compound; space group; system; theory; result; expt.
TlPb2Br5; I4/mcm; -; r2SCAN+rVV10; "crystallographic density D_x 6.89 g cm⁻³; energy relative to the most stable decomposition products -13 meV atom⁻¹; cohesive energy E_c 3.04 eV atom⁻¹"; -
RuPt; P-6m2; -; PBEsol; "crystallographic density D_x 17.30 g cm⁻³; energy relative to the most stable decomposition products 159 meV atom⁻¹; density of states at the Fermi level 1.36 per eV per atom"; -
MgBe4Se5; I-4; -; r2SCAN+rVV10; "crystallographic density D_x 4.06 g cm⁻³; energy relative to the most stable decomposition products 42 meV atom⁻¹; cohesive energy E_c 4.09 eV atom⁻¹"; -
NaGeN; P63mc; -; r2SCAN; crystallographic density D_x 4.23 g cm⁻³; -
GeAs; P-3m1; -; r2SCAN+D4; "crystallographic density D_x 5.08 g cm⁻³; energy relative to the most stable decomposition products 32 meV atom⁻¹"; GeAs (tetragonal high-pressure phase (distorted NaCl), quenched, I4mm): density = 6.1 g/cm³ (X-ray density)
Sr6Mg23Zn; Fm-3m; -; r2SCAN; "crystallographic density D_x 2.29 g cm⁻³; energy relative to the most stable decomposition products 16 meV atom⁻¹; cohesive energy E_c 1.79 eV atom⁻¹; density of states at the Fermi level 0.52 per eV per atom"; -
Y9HgTaMo5O32; P2; -; r2SCAN; "crystallographic density D_x 5.92 g cm⁻³; energy relative to the most stable decomposition products 26 meV atom⁻¹; cohesive energy E_c 6.45 eV atom⁻¹"; -
HfGe; Cmcm; -; r2SCAN; "crystallographic density D_x 11.54 g cm⁻³; energy relative to the most stable decomposition products 23 meV atom⁻¹; cohesive energy E_c 5.83 eV atom⁻¹; density of states at the Fermi level 0.30 per eV per atom"; -
CsIr3Te8; C2/m; -; r2SCAN; "crystallographic density D_x 7.56 g cm⁻³; energy relative to the most stable decomposition products 47 meV atom⁻¹; cohesive energy E_c 3.76 eV atom⁻¹; density of states at the Fermi level 0.41 per eV per atom"; -
ScS; P-6m2; -; r2SCAN; "crystallographic density D_x 3.58 g cm⁻³; energy relative to the most stable decomposition products 52 meV atom⁻¹; cohesive energy E_c 5.56 eV atom⁻¹; density of states at the Fermi level 0.54 per eV per atom"; ScS (NaCl type, Fm-3m): density = 3.66 g/cm³ (298 K)
NaLiCl2; P3m1; -; r2SCAN; "crystallographic density D_x 1.91 g cm⁻³; energy relative to the most stable decomposition products 51 meV atom⁻¹; cohesive energy E_c 3.35 eV atom⁻¹"; -
Nb2SiTe4; C2/c; NM calculation; r2SCAN+rVV10; "crystallographic density D_x 6.58 g cm⁻³; cohesive energy E_c 4.62 eV atom⁻¹; density of states at the Fermi level 0.021 per eV per atom"; -
Pd2Zn; I4/mmm; -; LDA; "crystallographic density D_x 11.38 g cm⁻³; energy relative to the most stable decomposition products 11 meV atom⁻¹; density of states at the Fermi level 0.31 per eV per atom"; -
ordered Ba0.5Sr0.5Si2; P-3m1; -; r2SCAN; "crystallographic density D_x 3.81 g cm⁻³; energy relative to the most stable decomposition products 21 meV atom⁻¹; cohesive energy E_c 4.17 eV atom⁻¹; density of states at the Fermi level 0.21 per eV per atom"; -
K8LiTe; P4/nmm; -; r2SCAN; "crystallographic density D_x 1.19 g cm⁻³; cohesive energy E_c 1.43 eV atom⁻¹"; -
WAl; P4/nmm; -; PBEsol; "crystallographic density D_x 11.50 g cm⁻³; energy relative to the most stable decomposition products 23 meV atom⁻¹; density of states at the Fermi level 0.45 per eV per atom"; -